LiNbO3 (No. 161), isotypic with LiNbO3, isotropic tensile stress state / r2SCAN meta-GGA (remark: past the first instability in r2SCAN) / distance between the Li-O neighbours that the load stretches most (at 4% mean linear strain) 2.320 Å